First-principles data

Within HSE06, the (001) surface of BaInPd in P213 (10.7 Å thin film) is found to have a theoretical bandgap energy of 0.00 eV.
Sc3In2AlN6 in Pmm2 was studied in r2SCAN, where its unit-cell parameter a equals 3.164 Å, its lattice constant b equals 4.521 Å and its lattice constant c equals 9.507 Å.